Calculated properties

C23H25NO4 (P-1), at 2 GPa by r2SCAN+D3(BJ) (remark: without LO-TO splitting) → top zone-centre optical mode 3257 1/cm
rhombohedral CdCr$_{2}$TiO$_{6}$ (#146) by GGA-PBEsol → volume per atom 10.4 Å³ per atom
Ni6CoSi7 (P4/mmm) by HSE → enthalpy of formation -0.28 eV/atom
monoclinic Al$_{4}$N$_{2}$PSb (#8) by vdW-DF-cx → electronic density of states near the Fermi level (within about 0.2 eV) 0.212 states/eV per atom
MoMn2Al5 (I4/mmm) by r²SCAN (remark: doubtful) → volume per atom 14.1 Å³ per atom
orthorhombic C$_{8}$H$_{10}$ (#61), -4.5% biaxial strain in the (100) plane, other dimensions held by r2SCAN+D3(BJ) → softest optical mode frequency at q = 0 (negative if unstable) 15.83 1/cm
orthorhombic SrTaNO$_{2}$ (#46) by SCAN+rVV10 → directional harmonic mean hole mass ⟨1/m$_{h}$*⟩⁻¹ 0.497 m₀
cubic SrGeBr$_{6}$ (#225) by SOGGA → volume per atom 40.6 Å³ per atom
monoclinic scandium oxyiodide (ScOI) (#12), -3% biaxial strain in the (100) plane, other dimensions held by r2SCAN+D3(BJ) → computed direct gap E$_{g}$,dir 2.575 eV
tetragonal V$_{2}$CoIrSi$_{2}$ (#115) by PBE0 → computed direct gap E$_{g}$,dir 2.046 eV
cubic magnesium sulfide (MgS) (#216) by r²SCAN → static ε$_{r}$ 6.2; vs experiment: MgS (rock salt, Fm-3m): static permittivity 11
trigonal PbMgZn$_{2}$Te$_{4}$ (#156) by HSE → reflectance (589 nm) 28.26 %, refractive index at 589 nm 3.263, k at 589 nm 0.144, refractive index at 193 nm 1.755, k at 193 nm 2.010
orthorhombic AsNO (#24) by SevenNet-l3i5 (machine-learned potential) → bulk elastic modulus 40 GPa
tetragonal Na$_{2}$TeCl$_{4}$Br$_{2}$ (#139) by GGA-PBEsol → softest optical mode frequency at q = 0 (negative if unstable) -89.39 1/cm, mean electronic dielectric constant ε$_{∞}$ 3.908, directionally averaged long-wavelength refractive index 1.977, double refraction (n$_{e}$ − n$_{o}$) 0.134
hexagonal PrPtPdIn (#186) by GGA-PBEsol → enthalpy of formation -0.79 eV/atom
trigonal W$_{2}$VTe$_{4}$Se$_{2}$ (#156) by DFT-LDA → computed bandgap 0.00 eV
trigonal silicon carbide (SiC) (#156) by HSE → computed bandgap 1.82 eV; vs experiment: SiC (2H, P63mc): band gap 3.3 eV
monoclinic PbSnMgTe$_{3}$ (#12), C2 order with 57% unlike pairs by rVV10 → effective mass of electrons 0.24 m₀
LT-TiPtGe, +3.6% shear strain between [001] and [110] by DFT-LDA → directional harmonic mean hole mass ⟨1/m$_{h}$*⟩⁻¹ 0.636 m₀
tetragonal Bi$_{2}$VAlO$_{6}$ (#123) by r²SCAN → volume per atom 11.2 Å³ per atom
orthorhombic Mg$_{3}$MnO$_{4}$ (#65) by AM05 (remark: not the ground state) → highest spin magnetic moment among all atomic sites 4.391 μ_B
hexagonal CoNiCu$_{2}$ (#187) by EAM (force field) → softest optical mode frequency at q = 0 (negative if unstable) 45.05 1/cm
V5S8 (C2/m), +1.5% biaxial strain in the (100) plane by MACE-MPA-0 (machine-learned potential) → volume per atom 16.8 Å³ per atom
cubic K$_{2}$ZrPoO$_{6}$ (#225) by GGA-PBEsol (remark: doubtful) → directional harmonic mean hole mass ⟨1/m$_{h}$*⟩⁻¹ 1.430 m₀
rhombohedral cesium hexabromotantalate(V) (CsTaBr$_{6}$) (#148) by WC (remark: without LO-TO splitting) → top zone-centre optical mode 232 1/cm
monoclinic Y$_{3}$GeS$_{2}$ (#15) by GGA-PBEsol → enthalpy of formation -1.80 eV/atom
trigonal Ga$_{2}$Al$_{4}$As$_{3}$Bi$_{3}$ (#156) by vdW-DF-C09 → computed bandgap 0.00 eV
tetragonal Al$_{4}$CN$_{2}$Se (#121) by r²SCAN → enthalpy of formation -0.92 eV/atom
Cs2TeI6 (Fm-3m) by r2SCAN+D3(BJ)-ATM → volume per atom 45.3 Å³ per atom
zinc-blende ZnSe, +3.6% shear strain between [110] and [001] by DFT-LDA → E$_{strain}$ 3.750 meV per atom, shear stress 1.540 GPa
In4Al2PAs5 (P3m1) by PET-OMat-S+D3(BJ) (machine-learned potential) → enthalpy of formation -0.23 eV/atom
cubic NbRh$_{7}$ (#225) by TM → enthalpy of formation -0.24 eV/atom